Simulation summary

At the MACE-MPA-0 (machine-learned potential) level, a neutral O self-interstitial in perovskite KTaO3 (40-atom cell, from the pure elements) shows an E_form of 1.95 eV. According to GGA-PBEsol, a neutral Ge vacancy in Ta3Ge2 [P4/mbm] (30-atom cell, Ge-rich) has an E_form of 1.53 eV. According to rMS-RPBEl, the neutral Nb vacancy (15-fold site) in Nb3GaC [Cmcm, #63] (30-atom cell, from the pure elements) (remark: doubtful: it includes the strain energy of another functional's geometry) has an E_form of 3.95 eV. According to HSE, a neutral Cu-on-Ni antisite defect in NiCu2 [P-3m1, #164] (27-atom cell, Cu-rich) (remark: doubtful: it includes the strain energy of another functional's geometry) has an E_form of -1.96 eV. According to MACE-MPA-0 (machine-learned potential), the neutral P vacancy (site 4 of 5) in Ga3Al5P5As3 [Cm, #8] (32-atom cell, from the pure elements) has an E_form of 3.52 eV. At the TPSS level, a neutral Ta-on-Al antisite defect in Ta2Ir2AlSb [Fdd2, #43] (24-atom cell, from the pure elements) (remark: doubtful: it includes the strain energy of another functional's geometry) shows an E_form of 3.16 eV. According to r²SCAN, a neutral Y vacancy in Y2IrNiAl [Imm2] (30-atom cell, from the pure elements) has an E_form of 2.90 eV. At the MACE-MPA-0 (machine-learned potential) level, a neutral P vacancy (site 5 of 6) in GaAl4B3P8 [Cm] (32-atom cell, from the pure elements) shows an E_form of 1.38 eV. According to HSE06+D3(BJ), a neutral Ga vacancy in InGaSSe [C2/m] (24-atom cell, from the pure elements) (remark: doubtful: it includes the strain energy of another functional's geometry) has an E_form of 3.47 eV. According to AM05, a neutral Zn interstitial in MgZn5S5Se [R3m] (36-atom cell, from the pure elements) (remark: doubtful: it includes the strain energy of another functional's geometry) has an E_form of 2.36 eV. At the r²SCAN level, the neutral vanadium vacancy (site 1 of 2) in W2V2S7Se [Cm, #8] (24-atom cell, from the pure elements) (remark: doubtful: it includes the strain energy of another functional's geometry) shows an E_form of 5.18 eV. According to r²SCAN, the neutral Si vacancy (site 4 of 8) in GeSi4C2 [Cm, #8] (42-atom cell, from the pure elements) has an E_form of -0.14 eV. According to r²SCAN-L, a neutral Nb vacancy (site 1 of 4) in TaNb4CN4 [I4mm] (50-atom cell, from the pure elements) (remark: doubtful: it includes the strain energy of another functional's geometry) has an E_form of 0.78 eV. At the r²SCAN level, the neutral S vacancy (site 2 of 4) in Pb2CdSnS4 [Pmm2, #25] (32-atom cell, from the pure elements) shows an E_form of 2.60 eV. According to r²SCAN+D3(BJ), a neutral S-on-Te antisite defect in Hf3Zr2S8Te2 [P-3m1, #164] (45-atom cell, from the pure elements) has an E_form of -1.31 eV. According to vdW-DF-cx, the neutral Ca vacancy in CaZn4Al2 [I4/mmm, #139] (28-atom cell, from the pure elements) has an E_form of 2.37 eV.